[Cu(NCS)(H₂O)₃] in water (distorted tetrahedral, singlet, ligand bound by 1 N; ligand, in any protonation state: thiocyanate) was studied in ωB97M-V/SMD//B3LYP-D4 with no outer waters, where its Wiberg bond order from Cu to the ligand's N equals 0.30 and its Wiberg bond order from Cu to water equals 0.08.